r2SCAN run on strontium silver magnesium phosphide Sr3Ag2Mg2P4 [P-3m1], (10-10) biaxial strain, ε = -1% finished: lowest zone-center optical phonon frequency (negative if imaginary) = 57.95 cm-1
PBEsol run on Cs5F4I [C2/m] finished: lowest zone-center optical phonon frequency (negative if imaginary) = 26.42 cm-1, mean electronic dielectric constant ε_∞ = 2.529, mean long-wavelength refractive index = 1.590
MACE-MPA-0 (machine-learned potential) run on molybdenum aluminum germanide MoAlGe [P3212], fixed MoSiGe cell finished: lowest zone-center optical phonon frequency (negative if imaginary) = 105.4 cm-1
PBEsol run on barium lead telluride BaPbTe2 [R-3m] finished: lowest zone-center optical phonon frequency (negative if imaginary) = 48.20 cm-1, mean electronic dielectric constant ε_∞ = 10.40, direction-averaged lattice contribution to the thermal conductivity at 300 K = 1.560 W/m·K, κ_lat ⊥ c at 300 K = 1.511 W/m·K, κ_L along the c axis at 300 K = 1.659 W/m·K, orientation-averaged phonon thermal conductivity at 300 K for isotopically pure material = 1.565 W/m·K
r2SCAN run on Ni2Pt2Al [C2/m] finished: lowest zone-center optical phonon frequency (negative if imaginary) = 110.7 cm-1
HISS run on lanthanum lutetium vanadium oxide LaLuV2O8 [I-4m2], fixed LuInV2O8 cell finished: lowest zone-center optical phonon frequency (negative if imaginary) = -129.9 cm-1
r2SCAN run on cesium lead iridium hydride CsPbIrH6 [P3m1] finished: lowest zone-center optical phonon frequency (negative if imaginary) = 51.08 cm-1, mean electronic dielectric constant ε_∞ = 4.588, mean long-wavelength refractive index = 2.142, birefringence (n_e − n_o) = -0.444
PET-OMat-S+D3(BJ) (machine-learned potential) run on SnBe2GeP4 [I-4] finished: lowest zone-center optical phonon frequency (negative if imaginary) = 114.1 cm-1